Simulation summary

multilayer MoSe2 (N = 4, layer sequence AbA CaC AcA CaC), sites lettered from the bottom, anions in capitals by DFT (LDA) (remark: not checked against measurements; the LDA lacks long-range dispersion) => Eb per interface 13.34 meV Å⁻²
5-layer stack of BN in Ab Bc Cb Ac Cb stacking, sites lettered from the bottom, anions in capitals by r2SCAN+rVV10 (remark: not checked against measurements) => Eb per interface 21.47 meV Å⁻², potential step (top vacuum minus bottom vacuum) 115.5 mV, out-of-plane dipole moment per unit area P_2D (positive upward) 1.023 pC/m
5-layer stack of GaSe in AbbA CaaC AbbA CaaC AbbA stacking, sites lettered from the bottom, anions in capitals by r2SCAN+rVV10 (remark: not checked against measurements) => Eb per interface 15.04 meV Å⁻², potential step (top vacuum minus bottom vacuum) 0.0 mV, out-of-plane dipole moment per unit area P_2D (positive upward) 0.000 pC/m
3-layer stack of GaS in AbbA CaaC AbbA stacking, sites lettered from the bottom, anions in capitals by r2SCAN+rVV10 (remark: not checked against measurements) => Eb per interface 15.46 meV Å⁻², potential step (top vacuum minus bottom vacuum) 0.0 mV, out-of-plane dipole moment per unit area P_2D (positive upward) 0.000 pC/m
bilayer of GaSe-type In2SSe (S-In-In-Se from the bottom) on InSe sliding from AbbA BccB to AbbA CaaC stacking, sites lettered from the bottom, anions in capitals, strained to a common lattice by rev-vdW-DF2 (remark: not checked against measurements; sensitive to the choice of valence shells) => interlayer binding energy (in AbbA BccB stacking) 15.83 meV/Å², sliding barrier (out of AbbA BccB stacking) 21.67 meV per unit cell, sliding barrier per area (out of AbbA BccB stacking) 1.568 meV/Å², sliding barrier (out of AbbA CaaC stacking) 19.81 meV per unit cell, peak interlayer shear stress (out of AbbA BccB stacking) 341 MPa
a 4-layer stack of WSe2 in AbA CaC AcA CaC stacking, sites lettered from the bottom, anions in capitals by r2SCAN+rVV10 (remark: not checked against measurements) => Eb per interface 22.25 meV Å⁻², potential step (top vacuum minus bottom vacuum) 48.8 mV, out-of-plane dipole moment per unit area P_2D (positive upward) 0.432 pC/m
stack of α-In2Se3-type Ga2Se3 (fourfold side down), α-In2Se3-type Ga2Se3 (fourfold side down) and α-In2Se3-type Ga2Se3 (fourfold side up) (bottom to top) in AbBcA BaAcB AcBbA stacking, sites lettered from the bottom, anions in capitals by optB86b-vdW (remark: not checked against measurements; rough, as the gap is nearly or fully closed) => Eb per interface 20.43 meV Å⁻², potential step (top vacuum minus bottom vacuum) -850.4 mV, out-of-plane dipole moment per unit area P_2D (positive upward) -7.530 pC/m
5-layer stack of MoS2 in AbA BcB CbC AcA CbC stacking, sites lettered from the bottom, anions in capitals by DFT (LDA) (remark: not checked against measurements; the LDA lacks long-range dispersion) => Eb per interface 12.66 meV Å⁻²
ZrSe2 monolayer supported on a polar α-In2Se3-like In2S3 monolayer, 1×1 on 1×1 cells, the polar layer strained to fit, the polar layer's dipole away from ZrSe2, which lies on its sixfold side by optB86b-vdW (remark: not checked against measurements; rough, as the gap is nearly or fully closed) => layer-layer binding energy 22.01 meV Å⁻², spacing of the atomic planes bounding the van der Waals gap 2.930 Å
ML BN atop polar ML CuInP2Se6, √7×√7 on 1×1 cells, rotated by 19°, the polar layer strained to fit, the polar layer's dipole towards BN, which lies on its side with the Cu by optB86b-vdW (remark: not checked against measurements) => layer-layer binding energy 19.20 meV Å⁻², spacing of the atomic planes bounding the van der Waals gap 3.430 Å, electrostatic potential jump across the slab, top minus bottom vacuum 0.499 V
SnS2 monolayer supported on a polar α-In2Se3-like Ga2S3 monolayer, 1×1 on 1×1 cells, the polar layer strained to fit, the polar layer's dipole towards SnS2, which lies on its fourfold side by r2SCAN+rVV10 (remark: not checked against measurements) => layer-layer binding energy 15.55 meV Å⁻², spacing of the atomic planes bounding the van der Waals gap 3.110 Å, electrostatic potential jump across the slab, top minus bottom vacuum 1.489 V, net electron transfer from the polar layer into SnS2 1.70 ×10¹² cm⁻²
a bilayer of WSSe (S-W-Se from the bottom) on WSSe (Se-W-S from the bottom) sliding from AbA BcB to AbA CaC stacking, sites lettered from the bottom, anions in capitals by optB86b-vdW (remark: not checked against measurements; sensitive to the choice of valence shells) => layer-layer binding energy 24.91 meV Å⁻², interlayer sliding barrier 15.98 meV per unit cell, interlayer sliding barrier per unit area 1.767 meV Å⁻², maximum interfacial shear stress between the sliding layers 480 MPa
4-layer stack of WSi2N4 in AbBcBbA BcCaCcB CaAbAaC AbBcBbA stacking, sites lettered from the bottom, anions in capitals by r2SCAN+rVV10 (remark: not checked against measurements) => Eb per interface 27.65 meV Å⁻², potential step (top vacuum minus bottom vacuum) 401.1 mV, out-of-plane dipole moment per unit area P_2D (positive upward) 3.551 pC/m
HfS2 monolayer supported on a polar α-In2Se3-like Ga2S3 monolayer, 1×1 on 1×1 cells, the polar layer strained to fit, the polar layer's dipole away from HfS2, which lies on its sixfold side by optB86b-vdW (remark: not checked against measurements) => layer-layer binding energy 21.43 meV Å⁻², spacing of the atomic planes bounding the van der Waals gap 2.980 Å, electrostatic potential jump across the slab, top minus bottom vacuum -1.396 V
bilayer of MoSSe (S-Mo-Se from the bottom) on WSe2 sliding from AbA BcB to AbA CaC stacking, sites lettered from the bottom, anions in capitals, strained to a common lattice by r2SCAN+rVV10 (remark: not checked against measurements) => interlayer binding energy (in AbA BcB stacking) 21.99 meV/Å², sliding barrier (out of AbA BcB stacking) 18.94 meV per unit cell, sliding barrier per area (out of AbA BcB stacking) 2.047 meV/Å², sliding energy barrier from AbA CaC stacking 12.24 meV per unit cell, peak interlayer shear stress (out of AbA BcB stacking) 519 MPa
ML WS2 atop polar ML CuBiP2S6, 2×2 on 1×1 cells, the polar layer strained to fit, the polar layer's dipole away from WS2, which lies on its side without the Cu by rev-vdW-DF2 (remark: not checked against measurements) => layer-layer binding energy 16.79 meV Å⁻², spacing of the atomic planes bounding the van der Waals gap 3.250 Å, electrostatic potential jump across the slab, top minus bottom vacuum -0.315 V
bilayer of GaSe-type Ga2SSe (Se-Ga-Ga-S from the bottom) on H-MoTe2 sliding from AbA BccB to AbA CaaC stacking, sites lettered from the bottom, anions in capitals, strained to a common lattice by rev-vdW-DF2 (remark: not checked against measurements; sensitive to the choice of valence shells) => interlayer binding energy (in AbA BccB stacking) 19.23 meV/Å², sliding barrier (out of AbA BccB stacking) 20.07 meV per unit cell, sliding barrier per area (out of AbA BccB stacking) 1.785 meV/Å², sliding barrier (out of AbA CaaC stacking) 11.14 meV per unit cell, peak interlayer shear stress (out of AbA BccB stacking) 400 MPa
α-In2Se3 bilayer with outward-facing fourfold-coordinated sides along the AbBcA BaCcB → AbBcA CbAaC sliding path, at -2% biaxial strain, sites lettered from the bottom, anions in capitals by optB86b-vdW (remark: not checked against measurements; a layer's own planes slip at some shifts, so it may keep its form only by symmetry; sensitive to the choice of valence shells) => layer-layer binding energy 20.16 meV Å⁻², maximum interfacial shear stress between the sliding layers 334 MPa
a 3-layer stack of MoSi2N4 in AbBcBbA CaAbAaC AcCbCcA stacking, sites lettered from the bottom, anions in capitals by DFT (LDA) (remark: not checked against measurements; the LDA lacks long-range dispersion) => Eb per interface 10.51 meV Å⁻²
monolayer GaS on a polar monolayer of α-In2Se3, 2×2 on √3×√3 cells, rotated by 30°, the polar layer strained to fit, the polar layer's dipole away from GaS, which lies on its sixfold side by r2SCAN+rVV10 (remark: not checked against measurements) => layer-layer binding energy 12.12 meV Å⁻², spacing of the atomic planes bounding the van der Waals gap 3.440 Å, electrostatic potential jump across the slab, top minus bottom vacuum -1.208 V, net electron transfer from the polar layer into GaS -2.25 ×10¹² cm⁻²
bilayer of α-In2Se3-type In2S3 (fourfold side up) on α-In2Se3-type In2S3 (fourfold side down) sliding from AbBcA BcAaB to AbBcA CaBbC stacking, sites lettered from the bottom, anions in capitals by DFT (LDA) (remark: not checked against measurements; the LDA lacks long-range dispersion) => interlayer binding energy (in AbBcA BcAaB stacking) 10.39 meV/Å²
an antiparallel bilayer of SnSe2 on GaSe sliding from AbbA BaC to AbbA CbA stacking, sites lettered from the bottom, anions in capitals, strained to a common lattice by optB86b-vdW (remark: not checked against measurements; sensitive to the choice of valence shells) => interlayer binding energy (in AbbA CbA stacking) 19.84 meV/Å², sliding barrier (out of AbbA CbA stacking) 21.43 meV per unit cell, sliding barrier per area (out of AbbA CbA stacking) 1.713 meV/Å², sliding barrier (out of AbbA BaC stacking) 12.80 meV per unit cell, peak interlayer shear stress (out of AbbA CbA stacking) 365 MPa
antiparallel PtS2 homobilayer switching from AbC AcB to AbC BaC stacking by interlayer sliding, at -2% biaxial strain, sites lettered from the bottom, anions in capitals by rev-vdW-DF2 (remark: not checked against measurements; sensitive to the choice of valence shells) => layer-layer binding energy 20.23 meV Å⁻², interlayer sliding barrier 22.27 meV per unit cell, interlayer sliding barrier per unit area 2.129 meV Å⁻², maximum interfacial shear stress between the sliding layers 541 MPa
bilayer of H-MoSTe (Te-Mo-S from the bottom) on WSe2 sliding from AbA BcB to AbA CaC stacking, sites lettered from the bottom, anions in capitals, strained to a common lattice by DFT (LDA) (remark: not checked against measurements; the LDA lacks long-range dispersion) => interlayer binding energy Eb (AbA CaC stacking) 12.93 meV Å⁻²
antiparallel HfS2 homobilayer switching from AbC AcB to AbC BaC stacking by interlayer sliding, at -2% biaxial strain, sites lettered from the bottom, anions in capitals by DFT (LDA) (remark: not checked against measurements; the LDA lacks long-range dispersion) => layer-layer binding energy 11.28 meV Å⁻²
AbA/CaC/AcA polytype of 3-layer WS2, sites lettered from the bottom, anions in capitals by DFT (LDA) (remark: not checked against measurements; the LDA lacks long-range dispersion) => Eb per interface 12.40 meV Å⁻²
antiparallel bilayer of SnS2 on GaS sliding from AbbA BaC to AbbA CbA stacking, sites lettered from the bottom, anions in capitals, strained to a common lattice by optB86b-vdW (remark: not checked against measurements; sensitive to the choice of valence shells) => interlayer binding energy (in AbbA CbA stacking) 19.57 meV/Å², sliding barrier (out of AbbA CbA stacking) 16.56 meV per unit cell, sliding barrier per area (out of AbbA CbA stacking) 1.453 meV/Å², sliding barrier (out of AbbA BaC stacking) 13.66 meV per unit cell, peak interlayer shear stress (out of AbbA CbA stacking) 342 MPa
ML MoSe2 atop polar ML CuBiP2Se6, 2×2 on 1×1 cells, the polar layer strained to fit, the polar layer's dipole towards MoSe2, which lies on its side with the Cu by r2SCAN+rVV10 (remark: not checked against measurements) => layer-layer binding energy 17.22 meV Å⁻², spacing of the atomic planes bounding the van der Waals gap 3.380 Å, electrostatic potential jump across the slab, top minus bottom vacuum 0.265 V, net electron transfer from the polar layer into MoSe2 0.69 ×10¹² cm⁻²
a parallel bilayer of SnS2 sliding from AbC AbC to AbC BcA stacking, sites lettered from the bottom, anions in capitals by DFT (LDA) (remark: not checked against measurements; the LDA lacks long-range dispersion) => interlayer binding energy (in AbC AbC stacking) 11.11 meV/Å²
bilayer of WSSe (Se-W-S from the bottom) on MoSSe (Se-Mo-S from the bottom) sliding from AbA BaB to AbA CbC stacking, sites lettered from the bottom, anions in capitals, strained to a common lattice by rev-vdW-DF2 (remark: not checked against measurements; sensitive to the choice of valence shells) => interlayer binding energy Eb (AbA BaB stacking) 23.06 meV Å⁻², sliding energy barrier from AbA BaB stacking 26.13 meV per unit cell, area-normalized sliding barrier from the AbA BaB state 2.890 meV Å⁻², barrier to interlayer slip out of AbA CbC stacking 4.81 meV per unit cell, max. interlayer shear stress (initial stacking AbA BaB) 622 MPa
4-layer stack of H-MoTe2 in AbA CaC AcA CaC stacking, sites lettered from the bottom, anions in capitals by r2SCAN+rVV10 (remark: not checked against measurements) => Eb per interface 22.33 meV Å⁻², potential step (top vacuum minus bottom vacuum) 51.7 mV, out-of-plane dipole moment per unit area P_2D (positive upward) 0.458 pC/m
ML HfS2 atop polar ML CuInP2S6, √3×√3 on 1×1 cells, rotated by 30°, the polar layer strained to fit, the polar layer's dipole away from HfS2, which lies on its side without the Cu by r2SCAN+rVV10 (remark: not checked against measurements) => layer-layer binding energy 15.53 meV Å⁻², spacing of the atomic planes bounding the van der Waals gap 3.110 Å, electrostatic potential jump across the slab, top minus bottom vacuum -0.526 V, net electron transfer from the polar layer into HfS2 1.03 ×10¹² cm⁻²